B2GP-PLYP-D3(BJ)//ωB97X-D3(BJ) run on cleavage of the GeFBr–F bond in gas-phase GeF2Br (remark: not checked against measurements) finished: bond dissociation energy at 0 K = 3.11 eV
HSE06 run on diamond cubic Si (space group Fd-3m), interstitial Fe, charge +1, 3 unpaired electrons (remark: its small supercell probably lowers the symmetry; rough, as its electronic state depends on the k-points) finished: distance from Fe to Si (the 5th nearest Si) = 2.65 Å, stretching force constant between Fe and Si (the 5th nearest Si) = 1.3 eV/Å², distance from Fe to Si (the 6th to 7th nearest Si) = 2.68 Å, stretching force constant between Fe and Si (the 6th to 7th nearest Si) = 1.2 eV/Å², distance from Fe to Si (the 8th to 10th nearest Si) = 2.81 Å, stretching force constant between Fe and Si (the 8th to 10th nearest Si) = 1.3 eV/Å²
RPBE on rescaled r2SCAN geometries run on RhSi (space group Pnma), free-standing 0.47 nm diameter [001] nanowire, 8 atoms per repeat, as Rh4Si4, 300 K, current along the wire (remark: not checked against measurements; partly reconstructed from the ideal cut; gapped, so only thermal carriers conduct and the value is very unsure) finished: ballistic conductance = 0.0263 G₀, ballistic conductance per cross-sectional area = 0.0116 ×10¹⁵ S/m², ratio to the bulk's ballistic conductance per area = 0.0512, ratio to the bulk's conductivity (at the same constant relaxation time) = 0.0265
ωB97X-D3(BJ) run on gaseous Zr(NH2)3(NMe2)⁺, doublet, cation of: triamido(dimethylamido)zirconium finished: shortest Zr-N distance (center to ligand) = 2.007 Å, longest Zr-N distance (center to ligand) = 2.265 Å, smallest N-Zr-N angle = 101 degrees, largest N-Zr-N angle = 116 degrees
RPBE run on niobium at the coincidence-lattice interface between the (001) faces of Mo and TiN, one solute atom per 0.79 nm², matched at 8:9 surface cells, rotated by 45°, TiN strained by -0.7% and -0.7% (remark: the same calculation in r2SCAN missed its lab check; an idealized interface, with no sites tried inside the TiN) finished: Rice-Wang change in the work of separation per solute atom (negative if embrittling) (solute on the Mo fracture surface) = 0.33 eV
HSE06 run on monoclinic HfO2, substitutional phosphorus impurity at the oxygen site, charge 0, spin 1/2, on the O site with 3 Hf at a mean 2.08 Å, about C1 symmetry, nucleus: O with 4 Hf at 2.16 to 2.24 Å, 2.76 Å from the atom with the most spin (remark: this charge is never the stable one) finished: isotropic ¹⁷O hyperfine coupling a = -40.6 MHz, axial ¹⁷O hyperfine coupling b (A∥ = a + 2b) = -10.4 MHz, quadrupole coupling eQVzz/h of ¹⁷O = -0.54 MHz, field-gradient asymmetry η = 0.54, net spin on the atom (in its Voronoi cell) = 0.076 electrons, net s spin on the atom (in its PAW sphere) = 0.005 electrons
r2SCAN+rVV10 run on alpha-cristobalite SiO2 (101) surface, single silanol coverage 4.9 /nm², reaction O-H* + HfCp2Me2 → O-Hf(C5H5)2Me* + CH4 (first ligand exchange), 1.63 nm² cell finished: length of the new Hf-O bond in the product = 1.99 Å
rev-vdW-DF2//r2SCAN+rVV10 run on bare Cu(111), reaction RuO4 → RuO4* (between the inhibitors) at a full inhibitor layer of butylphosphonic acid (bound by BuPO3H2 → PC4H10O3* + ½ H2; 5.4 per nm²), less one molecule per cell,, 1.48 nm² cell (remark: not checked against measurements; the inhibitors move aside, over an unknown barrier; the reference layer relaxed to a lower form; the top may be a constrained point on the way into the layer) finished: transition-state energy (relative to the separated reactants) = 0.22 eV
vdW-DF2 run on H2S on H-covered Co(0001) (θ_H = 1 ML, fcc hollows), coverage 1.19 per nm², intact (remark: not checked against measurements) finished: adsorption energy (negative if bound) = -0.18 eV
PBEsol on HSE06 geometries run on zinc-blende SiC, hydrogen in an interstitial position, 3C polytype, charge 0, spin 1/2, about Cs symmetry, nucleus: Si with 4 C at 1.87 to 1.90 Å, 2.71 Å from the atom with the most spin, mean of 3 alike (remark: this charge is never the stable one; the cell is far too small for this state; the isotropic part lacks core polarization) finished: isotropic ²⁹Si hyperfine coupling a = -5.49 MHz, axial ²⁹Si hyperfine coupling b (A∥ = a + 2b) = -0.48 MHz
HSE06 run on Fe on W's site beside a vacancy of S in free-standing monolayer 2H-WS2 (remark: a hybrid suits the metal reservoir poorly; not checked against measurements) finished: formation energy when neutral (from bcc Fe, bcc W and α-S) = 5.45 eV
binary-encounter-Bethe (BEB) theory on Hartree-Fock orbitals with an ωB97M-V threshold run on gaseous Ni(EtCp)(OH), name: (ethylcyclopentadienyl)(hydroxo)nickel (remark: not checked against measurements; its ionization threshold is unsure; Hartree-Fock's electronic state may differ from DFT's) finished: total electron-impact ionization cross section at 70 eV = 19.0 Å², total electron-impact ionization cross section at 100 eV = 19.0 Å², total electron-impact ionization cross section at 200 eV = 15.9 Å², total electron-impact ionization cross section at 500 eV = 9.81 Å², total electron-impact ionization cross section at 1000 eV = 6.10 Å²
ωB97M-V//ωB97X-D3(BJ) run on gaseous HfO, name: hafnium monoxide finished: adiabatic ionization energy = 7.98 eV
r2SCAN+rVV10 run on Mo(CO)6-adsorbed hydroxylated bixbyite Y2O3 (111) surface, 3.1 bridging OH groups/nm², coverage 0.52 per nm², intact (remark: a bond of the surface opens) finished: net Bader charge on the adsorbate = -0.43 e, vacuum level shift on adsorption = 0.96 eV
ωB97M-V//ωB97X-D3(BJ) run on gas-phase dissociation [(MgF2)2]⁻ (rearranged) → MgF2⁻ + MgF2 (remark: not checked against measurements) finished: dissociation energy at 0 K = 3.16 eV
r2SCAN+rVV10 run on Pca2₁ HfO2 with 6.25% Al on cation sites, compensated by vacancies on 1.56% of O sites, (111) film at 0% biaxial strain, one quasi-random Hf30Al2O63 cell, uniform polarization reversal with oxygen crossing the cation planes, through Pbcm finished: mean travel of the anions relative to the cations = 0.742 Å, effective charge of an anion over its travel = -2.03 e
harmonic transition-state theory on r2SCAN+rVV10//rev-vdW-DF2 run on the reaction MoOCl4* → MoCl4* + O* on Si-terminated tetragonal MoSi2(112) precovered with 12.1 O per nm², 1.24 nm² cell (remark: the same calculation in rev-vdW-DF2 missed its lab check on clean surfaces' barriers; the layer has a lower arrangement that the search missed; the barrier may be too high, as the path starts above the reactants' lowest state; the surface itself rearranges; may include a further rebuilding of the surface; may be too fast, as any rise to the separated fragments isn't counted) finished: log10 of the reaction probability per collision from the gas (300 °C, if the layer doesn't block it) = -5.0
r2SCAN-D4//ωB97X-D3(BJ) run on the gas-phase protolysis RuCp2 + CH3OH → Ru(CH3O)Cp + CpH (remark: the same calculation in ωB97M-V missed its lab check on activation energies; the saddle lies below the separated products) finished: activation enthalpy at 298 K (from separated reactants, singlet path) = 159.5 kJ/mol
r2SCAN run on InGaZnO4 (space group No. 10), substitutional iron impurity at the gallium site, with its cations ordered, net spin 4 μB at charge +1 and 5 μB at charge 0 finished: mass-weighted displacement ΔQ between the charge states (+1/0) = 1.80 amu^½ Å, largest displacement of an atom between the charge states (+1/0) = 0.17 Å
BEEF-vdW on rev-vdW-DF2 geometries run on clean Mo(110), ordered monolayer of the thiol C12H10S (R-SH → RS* + ½ H2, R = biphenyl-4-yl), 4.77 molecules per nm², 2 per cell (remark: this kind of calculation missed its lab check; such changes were mostly too negative) finished: change in work function on coating = -1.49 eV
RPBE on r2SCAN+rVV10 geometries run on lone Ir atom on a substrate-free pristine 1T-PtS2 single layer (remark: not checked against measurements) finished: barrier to pass through the sheet from its deepest site = 3.10 eV
r2SCAN+rVV10 run on clean W(110), reaction [C5H7O2]* + MoOF4 → F* + [C5H7O2]MoOF3* at a full inhibitor layer of acetylacetone (enol) (bound by Hacac → C5H7O2* + ½ H2; 2.7 per nm²), 1.48 nm² cell (remark: not checked against measurements; an unconfirmed saddle; the adsorbed precursor is ionized, so this holds only at about one per cell) finished: activation barrier (from the adsorbed state) = 0.61 eV
ωB97M-V without VV10//ωB97X-D3(BJ) run on gaseous VO(OH)3, name: trihydroxooxovanadium (remark: not checked against measurements) finished: mean static electronic polarizability = 7.58 Å³
LDA run on polar orthorhombic (Pca21) Hf0.5Zr0.5O2 with Ge on 6.25% of the cation sites, clamped to the polar phase's (001) plane at +2% biaxial strain, in its own lowest orientation, one quasi-random Hf15Zr15Ge2O64 cell (remark: not checked against measurements) finished: shortest edge of the pseudocubic cell = 4.916 Å, middle edge of the pseudocubic cell = 5.076 Å, longest edge of the pseudocubic cell = 5.318 Å